First-principles data

- ZnAg2GeH8 (P3m1): r2SCAN meta-GGA density of states within about 0.4 eV of the Fermi level 0.096 states/eV per atom
- Ru3Co6Cu5 (P3m1), +0.5% uniaxial strain along [0001]: GGA-PBEsol density of states within about 0.4 eV of the Fermi level 0.987 states/eV per atom, spin polarisation near the Fermi level -21.24 %, largest spin moment on one atom 1.599 μB, energy relative to the unstrained cell 0.247 meV/atom, uniaxial stress, positive in tension 1.516 GPa
- Ba3SrSi8 (Cmmm), +0.8% biaxial strain in the (001) plane: GGA-PBEsol density of states within about 0.4 eV of the Fermi level 0.511 states/eV per atom, energy relative to the unstrained cell 0.932 meV/atom, mean in-plane stress, positive in tension 0.707 GPa
- Ti2WHfO8 (Pmmm): GGA-PBEsol (remark: doubtful) density of states within about 0.4 eV of the Fermi level 0.408 states/eV per atom, spin polarisation near the Fermi level 27.80 %
- ZnFe5O8 (F-43m): GGA-PBEsol (remark: doubtful) density of states within about 0.4 eV of the Fermi level 0.613 states/eV per atom
- Co7Mo3Nb3 (R3m), ε_[0001] = +2%, uniaxial: r2SCAN meta-GGA density of states within about 0.4 eV of the Fermi level 1.159 states/eV per atom, energy relative to the unstrained cell 6.277 meV/atom, uniaxial stress, positive in tension 7.655 GPa
- AlIn2B3N6 (P3m1): r2SCAN+D3(BJ) density of states within about 0.4 eV of the Fermi level 0.335 states/eV per atom
- Mo2Sn2SSe7 (P3m1): PBE+D3(BJ) density of states within about 0.4 eV of the Fermi level 0.328 states/eV per atom
- WHfIn2O7 (Cm): GGA-PBE density of states within about 0.4 eV of the Fermi level 0.352 states/eV per atom
- NbTaC2 (P-6): GGA-PBE density of states within about 0.4 eV of the Fermi level 0.558 states/eV per atom
- TaVGe4 (Pmc2_1), ε_[001] = +1%, uniaxial: GGA-PBE density of states within about 0.4 eV of the Fermi level 0.572 states/eV per atom
- Pt2S2SeTe (P3m1): optB86b-vdW density of states within about 0.4 eV of the Fermi level 0.562 states/eV per atom
- Ti2Zr3Si3 (P6_3/mcm): r2SCAN meta-GGA density of states within about 0.4 eV of the Fermi level 0.539 states/eV per atom
- Nb4C3Hf (P6_3/mmc), under biaxial strain of +3% in the (0001) plane: RPBE density of states within about 0.4 eV of the Fermi level 0.619 states/eV per atom
- Sb2Sr2ZnFe2O8 (I4/mmm): optB88-vdW (remark: doubtful: the average over energy may be far from the value at the Fermi level itself, and can even change the other way) density of states within about 0.4 eV of the Fermi level 0.305 states/eV per atom, spin polarisation near the Fermi level -47.36 %
- Pt8GeSi7 (Cm): LAK density of states within about 0.4 eV of the Fermi level 0.242 states/eV per atom
- CrMoN2 (P3m1), P3m1 order with 12% unlike pairs: r2SCAN meta-GGA (remark: doubtful) density of states within about 0.4 eV of the Fermi level 0.564 states/eV per atom
- VTiZr2Si8 (P2): GGA-PBEsol density of states within about 0.4 eV of the Fermi level 0.313 states/eV per atom
- Al2W3Ti3C4 (P-3m1), under biaxial strain of -1.5% in the (10-10) plane: optB88-vdW density of states within about 0.4 eV of the Fermi level 0.347 states/eV per atom
- NbVO4 (I41md), on the lattice of TiVO4: GGA-PBEsol density of states within about 0.4 eV of the Fermi level 0.409 states/eV per atom, spin polarisation near the Fermi level 59.11 %, largest spin moment on one atom 1.541 μB
- Al2Ni9Nb (P4/mmm), ε_[100] = +0.75%, uniaxial: GGA-PBEsol (remark: doubtful) density of states within about 0.4 eV of the Fermi level 0.501 states/eV per atom
- Nb7HfC2N6 (Pmm2), pressure: 5 GPa: revTPSS density of states within about 0.4 eV of the Fermi level 0.430 states/eV per atom
- Hf4C3Si (P6_3/mmc), keeping the Ta4C3Si lattice: r2SCAN meta-GGA (remark: doubtful) density of states within about 0.4 eV of the Fermi level 0.156 states/eV per atom
- CuSe (Cmcm): TPSS density of states within about 0.4 eV of the Fermi level 0.347 states/eV per atom